OH/H-terminated AlN(10$\bar{1}$0) surface, with one OH atop every topmost Al and one H atop every topmost N, recoil ejection of Al from the surface, kick along the outward normal to the Al atom, which has 4 Al-N bonds to the surface and lies 3.09 Å below the highest atom, 0.93 nm² cell at 0 K, one trajectory after a recoil of 24.74 eV by r2SCAN molecular dynamics -> rise of the Al (at 33.95 fs) 3.51 Å, rise of the Al (at 40.93 fs) 4.01 Å, rise of the Al (at 48.95 fs) 4.54 Å, rise of the Al (at 57.21 fs) 5.01 Å, rise of the Al (at 68.11 fs) 5.53 Å, rise of the Al (at 81.44 fs) 6.03 Å